{"compound": "alpha-alumina", "space_group": "No. 167", "system": "substitutional Si impurity at the Al site adjacent to a substitutional Zn impurity at the Al site, charge +1, spin 1/2, about C1 symmetry, nucleus: Zn with 6 O at 1.92 to 2.24 Å, part of the defect, 2.07 Å from the atom with the most spin", "method": "PBEsol on HSE06 geometries", "remark": "the isotropic part lacks core polarization", "⁶⁷Zn Fermi contact parameter a [MHz]": -30.2, "⁶⁷Zn anisotropic hyperfine constant b (A∥ = a + 2b) [MHz]": -17.8}